{"formula": "MgHfZrAg", "sg": "P4mm", "case": "(1 1 0) slab, 11.1 Å film", "xc": "mTASK", "work function [eV]": 3.20}
{"formula": "AgCuAsO4", "sg": "I-4", "xc": "GGA-PBEsol", "calculated energy gap [eV]": 0.00}